First-principles data

When an O atom (bonded to 1 In, 1 Ga and 1 Zn at 1.80 to 2.11 Å) in low-density a-InGaZnO4 (ρ = 4.75 g/cm³) (defect-free, melt-quenched sample 2) is calculated with HSE06 on r2SCAN geometries (remark: such values missed their lab check; a learned potential made the glass; the sign means little, as η is near 1), the quadrupole coupling C_Q of ¹⁷O is 4.40 MHz.